Simulation summary

Q: What does ωB97M-V/SMD//B3LYP-D4 with no outer waters give for [Ni(C4H2O4)(H2O)5] in water (octahedral, triplet, ligand bound by 1 carboxyl O; ligand, in any protonation state: maleate)?
A: The IAO charge on Ni is 1.39 e, the intrinsic atomic orbital charge on the maleate ligand is -1.61 e, the mean IAO charge of the aqua ligands is 0.04 e, the IAO charge on the most positive H is 0.434 e and the spin population ρs(Ni) is 1.77.

Task: estimate the ωB97M-V/SMD//B3LYP-D4 with no outer waters result for the [Ni(C2H4O7P2)(H2O)4]²⁻ anion in water (octahedral, triplet, ligand bound by 2 phosphoryl O, protonated at alcohol O; ligand, in any protonation state: 1-hydroxyethane-1,1-diphosphonate).
Answer: IAO charge on Ni 1.38 e, intrinsic atomic orbital charge on the 1-hydroxyethane-1,1-diphosphonate ligand -3.46 e, mean IAO charge of the aqua ligands 0.02 e, IAO charge on the most positive H 0.429 e and spin population ρs(Ni) 1.77

Q: What does ωB97M-V/SMD//B3LYP-D4 with no outer waters give for [Ni(C3H4N2)(H2O)5]²⁺ dissolved in water (octahedral, triplet, ligand bound by 1 ring N, protonated at ring N; ligand, in any protonation state: imidazole)?
A: The IAO charge on Ni is 1.39 e, the intrinsic atomic orbital charge on the imidazole ligand is 0.15 e, the mean IAO charge of the aqua ligands is 0.09 e, the IAO charge on the most positive H is 0.434 e and the spin population ρs(Ni) is 1.77.

Q: What does ωB97M-V/SMD//B3LYP-D4 with no outer waters give for [NiF2(H2O)4] in water (octahedral coordination, spin triplet)?
A: The IAO charge on Ni is 1.42 e, the average IAO charge per F ligand is -0.86 e, the mean IAO charge of the aqua ligands is 0.07 e, the IAO charge on the most positive H is 0.429 e and the spin population ρs(Ni) is 1.79.

Q: What does ωB97M-V/SMD//B3LYP-D4 with no outer waters give for [Ni(C4H5NO4)(H2O)3] in water (octahedral, triplet, ligand bound by 1 amine N and 2 carboxyl O; ligand, in any protonation state: iminodiacetate)?
A: The IAO charge on Ni is 1.36 e, the intrinsic atomic orbital charge on the iminodiacetate ligand is -1.61 e, the mean IAO charge of the aqua ligands is 0.09 e, the IAO charge on the most positive H is 0.432 e and the spin population ρs(Ni) is 1.75.